Computed values

HfNb2P (space group Cmcm) | PET-OMat-S (machine-learned potential) | lowest optical phonon at the zone centre (negative if imaginary) 89.93 cm⁻¹
ordered In0.875Ga0.125Se0.625S0.375 (space group Pm) | SevenNet-0+D3(BJ) (machine-learned potential) | lowest optical phonon at the zone centre (negative if imaginary) 30.14 cm⁻¹
Zr4CoPt (space group P4/mcc) | EAM (force field) | lowest optical phonon at the zone centre (negative if imaginary) 66.72 cm⁻¹
ordered Sc2In0.5Al0.5 (space group P-6m2) | MACE-MPA-0 (machine-learned potential) | lowest optical phonon at the zone centre (negative if imaginary) 82.27 cm⁻¹
La6Al7 (space group R-3m) | DFT (PBEsol) | lowest optical phonon at the zone centre (negative if imaginary) 54.13 cm⁻¹
Au2Ag3 (space group C2/m) | EAM (force field) | lowest optical phonon at the zone centre (negative if imaginary) 84.11 cm⁻¹
Ta2Pd3 (space group I4/mmm) | SevenNet-l3i5 (machine-learned potential) | lowest optical phonon at the zone centre (negative if imaginary) 55.62 cm⁻¹
Ra2TeF2 (space group I4/mmm) | PET-MAD-S 1.6 (machine-learned potential) | lowest optical phonon at the zone centre (negative if imaginary) 49.10 cm⁻¹
K2VCl3F (space group Immm) | DFT (PBEsol) (remark: not the ground state) | lowest optical phonon at the zone centre (negative if imaginary) 58.30 cm⁻¹
CrIr2Zn (space group P4/mmm) | DFT (PBEsol) | lowest optical phonon at the zone centre (negative if imaginary) 102.2 cm⁻¹
Sc4GeO8 (space group C2/m) | rigid-ion Morse (force field) | lowest optical phonon at the zone centre (negative if imaginary) -116.8 cm⁻¹
Y3PtPd2Sn3 (space group P-62m) | DFT (PBEsol) | lowest optical phonon at the zone centre (negative if imaginary) 91.80 cm⁻¹
Pd4AuCu (space group P4/mmm) | PET-OMat-S (machine-learned potential) | lowest optical phonon at the zone centre (negative if imaginary) 60.89 cm⁻¹
Ag2Cu7 (space group R-3) | EAM (force field) | lowest optical phonon at the zone centre (negative if imaginary) 77.96 cm⁻¹
LaRhPF (space group P4/nmm) | DFT (PBEsol) | lowest optical phonon at the zone centre (negative if imaginary) 92.04 cm⁻¹
Rb2CaCl2I2 (space group I4/mmm) | PET-MAD-S 1.6 (machine-learned potential) | lowest optical phonon at the zone centre (negative if imaginary) 32.25 cm⁻¹
Zr3PdZn2 (space group P4/mmm) | DFT (PBEsol) | lowest optical phonon at the zone centre (negative if imaginary) 82.51 cm⁻¹
Sc5HfN6 (space group C2/m) | PET-OMat-S (machine-learned potential) | lowest optical phonon at the zone centre (negative if imaginary) 168.6 cm⁻¹
Ta3WMo (space group C2/m) | DFT (PBEsol) | lowest optical phonon at the zone centre (negative if imaginary) 115.3 cm⁻¹
Co4PtNi (space group Pmm2) | EAM (force field) | lowest optical phonon at the zone centre (negative if imaginary) 63.65 cm⁻¹
Ca3Mg4Y2 (space group P-3m1) | DFT (PBEsol) | lowest optical phonon at the zone centre (negative if imaginary) 73.98 cm⁻¹
Co3Zn (space group R-3m) | DFT (PBEsol) | lowest optical phonon at the zone centre (negative if imaginary) 100.3 cm⁻¹
La2RuCo3 (space group P63/mmc) | r2SCAN meta-GGA | lowest optical phonon at the zone centre (negative if imaginary) 54.60 cm⁻¹
Ca3Co4Ga2 (space group C2/m) | PET-OMat-S (machine-learned potential) | lowest optical phonon at the zone centre (negative if imaginary) 72.65 cm⁻¹
Ni7In3 (space group C2/m) | DFT (PBEsol) | lowest optical phonon at the zone centre (negative if imaginary) 83.62 cm⁻¹
Cd2SnS2Se (space group P3m1) | PET-OMat-S (machine-learned potential) | lowest optical phonon at the zone centre (negative if imaginary) 22.80 cm⁻¹
Mg6In2N (space group Fm-3m) | DFT (PBEsol) | lowest optical phonon at the zone centre (negative if imaginary) 85.54 cm⁻¹
Hf2TiNbN4 (space group I-4m2) | DFT (PBEsol) | lowest optical phonon at the zone centre (negative if imaginary) 142.3 cm⁻¹
LaNiCuAl2 (space group P4/nmm) | SevenNet-0 (machine-learned potential) | lowest optical phonon at the zone centre (negative if imaginary) 51.08 cm⁻¹
CuIn6Sb2 (space group P-62m) | MACE-MPA-0 (machine-learned potential) | lowest optical phonon at the zone centre (negative if imaginary) 13.77 cm⁻¹
CoNiCu3Al5 (space group P4mm) | DFT (PBEsol) | lowest optical phonon at the zone centre (negative if imaginary) 88.90 cm⁻¹
Y5SnS4 (space group I4/m) | DFT (PBEsol) | lowest optical phonon at the zone centre (negative if imaginary) 77.24 cm⁻¹